DFT results

Al2 O5 V1 (Pnnm, no. 58), double counting: following, bands: pbesol, kelvin: 600 by PBEsol+DMFT at 600 K, paramagnetic -> gap of the paramagnet by DMFT 0.41 eV, paramagnet's largest lasting local moment along one axis by DMFT 0.99 μB, largest instantaneous local moment along one axis by DMFT 1.55 μB
Mg1 Ni4 O8 (R-3m, no. 166), double counting: following, bands: r2scan, kelvin: 600 by r2SCAN+DMFT at 600 K, paramagnetic -> gap of the paramagnet by DMFT 1.34 eV, paramagnet's largest lasting local moment along one axis by DMFT 1.85 μB, largest instantaneous local moment along one axis by DMFT 1.90 μB